Simulation summary

| Compound | Space group | Case | Functional | Workfunction [eV] |
|---|---|---|---|---|
| tetragonal Zr$_3$Si$_2$ | P4/mbm | (201) facet | r²SCAN | 3.94 |
| tetragonal Ti$_2$Ni$_2$Ga | P4$_2$/mnm | (212) facet, non-spin-polarized | r²SCAN | 4.25 |
| La4N3 | R-3m | (01-18) surface | r²SCAN+rVV10 | 2.32 |
| hexagonal Hf$_3$Te$_4$ | P6$_3$/m | (11$\bar{2}$0) facet | r²SCAN | 3.99 |
| rhodarsenide (Rh$_2$As) | - | (101) facet | r²SCAN | 4.88 |
| tetragonal Tb$_2$PdAg | P4/mmm | (110) facet | r²SCAN | 3.23 |
| orthorhombic MoRh$_2$ | Cmcm | (010) facet | r²SCAN | 4.68 |
| LiGa | Fd-3m | (331) surface | r²SCAN | 3.50 |
| tetragonal PrNi$_2$Bi$_2$ | P4/nmm | (103) facet, non-spin-polarized | r²SCAN | 3.97 |
| hexagonal Y$_3$SiN$_2$ | P6$_3$/mmc | (10$\bar{1}$0) facet | r²SCAN+rVV10 | 2.63 |
| tetragonal V$_8$Cr | I4/mmm | (100) facet | r²SCAN | 3.85 |
| Pd5Si | C2/m | (011) surface | r²SCAN | 4.78 |
| tetragonal ThAu$_2$Al$_2$ | P4/nmm | (112) facet | r²SCAN | 3.98 |
| In5Sn2Bi5 | C2/m | (11-2) surface | r²SCAN+rVV10 | 4.10 |
| L21 Co$_2$TaGa | - | (331) facet | r²SCAN | 4.56 |
| tetragonal BaRh$_2$P$_2$ | I4/mmm | (001) facet | r²SCAN | 1.61 |